Ir3Ni3GeSi2 (space group P-6), -0.75% (0001) biaxial strain
functional: GGA-PBE
electronic density of states near the Fermi level (within about 0.2 eV): 0.546 states/eV per atom
ΔE vs. the undeformed cell: 1.010 meV/atom
average in-plane stress (tensile positive): -1.794 GPa

NaAuCl2 (space group P4/mmm), on the lattice of NaAgCl2
functional: r²SCAN
remark: doubtful
electronic density of states near the Fermi level (within about 0.2 eV): 0.084 states/eV per atom

diiron arsenide (Fe2As) (space group P4/nmm), non-spin-polarized
functional: DFT-LDA
electronic density of states near the Fermi level (within about 0.2 eV): 2.047 states/eV per atom

InGa3N3As (space group P3m1), +2.4% uniaxial strain along [0001]
functional: DFT-LDA
electronic density of states near the Fermi level (within about 0.2 eV): 0.117 states/eV per atom
ΔE vs. the undeformed cell: 4.666 meV/atom
longitudinal stress in uniaxial tension (+) or compression (−): 4.648 GPa

Zn2PbSn (space group Pm), -1% biaxial strain in the (001) plane
functional: optB86b-vdW
electronic density of states near the Fermi level (within about 0.2 eV): 0.398 states/eV per atom
⟨v_F⟩: 11.24 10⁵ m/s
ΔE vs. the undeformed cell: 1.282 meV/atom
average in-plane stress (tensile positive): -0.871 GPa

delta-tungsten mononitride (space group P-6m2), in the WC lattice
functional: GGA-PBE
electronic density of states near the Fermi level (within about 0.2 eV): 0.518 states/eV per atom
⟨v_F⟩: 6.844 10⁵ m/s

Sr2SnMnO6 (space group P4/mmm)
functional: r²SCAN
remark: not the ground state; doubtful
electronic density of states near the Fermi level (within about 0.2 eV): 0.089 states/eV per atom
electron spin polarization in an energy window around E_F: -36.48 %

Hf2Ti2C3N (space group R-3m), uniaxially strained by +1.5% along [0001]
functional: GGA-PBE
electronic density of states near the Fermi level (within about 0.2 eV): 0.151 states/eV per atom
ΔE vs. the undeformed cell: 3.414 meV/atom
longitudinal stress in uniaxial tension (+) or compression (−): 6.593 GPa

Bi2Te3-type In2Te3 (space group R-3m)
functional: PBEsol+D3(BJ)
electronic density of states near the Fermi level (within about 0.2 eV): 0.281 states/eV per atom

Ti3VC2N2 (space group R3m), -4.5% (0001) biaxial strain
functional: GGA-PBE
electronic density of states near the Fermi level (within about 0.2 eV): 0.387 states/eV per atom

WC-type niobium nitride (space group P-6m2)
functional: RPBE
electronic density of states near the Fermi level (within about 0.2 eV): 0.108 states/eV per atom

ThPt2Si2 (space group P4/nmm), -3% (001) biaxial strain, out-of-plane dimension fixed
functional: r²SCAN
electronic density of states near the Fermi level (within about 0.2 eV): 0.304 states/eV per atom
ΔE vs. the undeformed cell: 42.63 meV/atom
average in-plane stress (tensile positive): -13.67 GPa

W2CuAl5 (space group P4/mmm), +1.6% (110) biaxial strain
functional: GGA-PBE
remark: doubtful
electronic density of states near the Fermi level (within about 0.2 eV): 0.129 states/eV per atom
average in-plane stress (tensile positive): 5.793 GPa

Ta2WMo2 (space group Fmmm), +1.5% (001) biaxial strain
functional: rSCAN
electronic density of states near the Fermi level (within about 0.2 eV): 0.555 states/eV per atom
ΔE vs. the undeformed cell: 8.149 meV/atom
average in-plane stress (tensile positive): 5.131 GPa

L12 Pt3Sn (space group Pm-3m), at p = 8 GPa
functional: DFT-LDA
electronic density of states near the Fermi level (within about 0.2 eV): 0.282 states/eV per atom
⟨v_F⟩: 3.307 10⁵ m/s

Ti2WSi2Ge4 (space group C2), uniaxially strained by +1.6% along [010]
functional: DFT-LDA
electronic density of states near the Fermi level (within about 0.2 eV): 0.313 states/eV per atom